Calculated properties

HSE06 (partly with r2SCAN force constants) + T-matrix and Boltzmann transport predicts that Ru_Al in α-alumina (direction-averaged, q = -1, n_def = 1e20 cm⁻³, carrier-phonon scattering not included) (remark: the same calculation in r2SCAN missed its lab check on dopants that give free carriers; the defect's scattering is probably a little low) has a k_L (T = 300 K, boundary scattering length 20 nm) of 10.7 W/m-K, a k_L (T = 300 K, boundary scattering length 100 nm) of 16.5 W/m-K and a k_L (T = 300 K, boundary scattering length 1000 nm) of 23.8 W/m-K. r2SCAN+rVV10 predicts that CO2 on hydroxylated rutile SnO2(110) (4.7 terminal OH, 4.7 bridging OH per nm²) (molecular adsorbate, areal density 0.78 nm⁻²) (remark: not checked against measurements; depends on the slab's thickness) has an E_slab+ads − E_slab − E_ads,free of -0.32 eV. CCSD(T)//ωB97X-D3(BJ) predicts that the gas-phase dissociative ionization e⁻ + InHEt → InEt + H⁺ + 2 e⁻ (remark: not checked against measurements) has a thermodynamic energy threshold E_thr at 0 K of 14.98 eV. r²SCAN gives N_O in zircon-type hafnium silicate (net charge -1 e) (remark: such values missed their lab check; the frozen core may make Si's shifts 10 to 20% too large) a Si 2p XPS binding energy shift from the pristine host (initial-state approximation, one atom 1.6 Å away from the defect center) of -1.06 eV and a Si 2p XPS binding energy shift from the pristine host (initial-state approximation, one atom 3.3 Å away from the defect center) of -0.32 eV. RPBE//rev-vdW-DF2 gives the reaction Ru(acac)3(g) + 9 H2O(g) → Ru(s) + 15 CO(g) + 39/2 H2(g) (acac: acetylacetonate) (remark: this method missed its lab check, putting depositions too far uphill) an electronic energy of reaction of 20.81 eV, a ΔG at 200 °C with each gas at 1 bar of 0.25 eV, a ΔG at 300 °C with each gas at 1 bar of -3.07 eV and a ΔG at 400 °C with each gas at 1 bar of -6.42 eV. rev-vdW-DF2 gives adsorbed CH2CCH2 on Al/Rh-terminated RhAl(110) a ΔE_ZPE upon adsorption of 0.07 eV, a total net Bader charge summed over the adsorbate atoms of -0.86 e, a change in work function due to adsorption of one adsorbate per 1.01 nm² of -0.26 eV and a highest harmonic vibrational frequency of the adsorbate of 3028 cm^-1. HSE06 on r2SCAN geometries predicts that an O atom (bonded to 4 In; 3.71 Å from the defect) at interstitial H (charge +1; as a hydroxyl; nearest metals In at 2.7 Å, In at 2.8 Å, In at 3.1 Å, In at 3.2 Å and In at 3.2 Å) in a-In2O3 (remark: such values missed their lab check; a learned potential made the glass; includes a lasting rearrangement of the glass) has an electric quadrupole coupling constant C_Q of the O-17 nucleus of -2.36 MHz. LAK on r2SCAN geometries predicts that an O atom (bonded to 2 Ga and 1 Zn; 2.67 Å from the defect) at interstitial H (charge +1; as a hydroxyl; nearest metals In at 2.6 Å, In at 2.6 Å, Ga at 2.8 Å, Zn at 3.4 Å and In at 3.5 Å) in amorphous InGaZnO4 of low density (4.75 g/cm³) (remark: such values missed their lab check; a learned potential made the glass) has an electric quadrupole coupling constant C_Q of the O-17 nucleus of 4.83 MHz.